Calculated properties

At the r²SCAN level, Ca2AgBiS4 (space group P2/m) (on the lattice of Ca2AgBiSe4) shows a compression modulus of 36 GPa. According to r²SCAN, the gold niobium telluride Au3NbTe4 (space group #44) has a D_calc of 8.684 g cm⁻³, a ⟨d_NN⟩ of 2.706 Å, a cell length a of 8.589 Å, a lattice constant b of 8.741 Å and a unit cell dimension c of 12.17 Å. At the GGA-PBEsol level, intermetallic Ta4VW5 (space group #123) shows a C33 of 386.5 GPa, a C44 of 62.62 GPa, a VRH Poisson's ratio of 0.370, a longitudinal sound speed in the polycrystalline material of 4.548 km s⁻¹, a transverse wave speed c_T in a polycrystalline solid of 2.065 km s⁻¹ and a Debye temperature from elastic wave velocities of 274.8 K. At the OFR2 level, the titanium hafnium vanadium oxide TiHf2VO8 (space group #21) shows a net spin moment of 0.08 μB/atom. At the r²SCAN level, intermetallic TaRuCoGa (space group #111) (remark: doubtful: it includes the strain energy of another functional's geometry) shows a formation energy from the elements of -0.45 eV atom⁻¹. At the PET-MAD-S 1.6 (machine-learned potential) level, the zinc aluminum tin nitride ZnAl2SnN4 (space group #6) shows a lowest zone-centre optic mode frequency (negative when imaginary) of 121.0 cm^-1. According to r²SCAN, intermetallic Mg3TiRh4 (space group #123) (+2.4% axial strain in the [001] direction) has a density of states within about 0.2 eV of the Fermi energy of 0.364 states/eV per atom and a uniaxial stress (tension positive) of 3.567 GPa. According to LDA, the sodium thallium gold iodide NaTlAu2I4 (space group #23) has a CBM effective mass of 0.85 mₑ.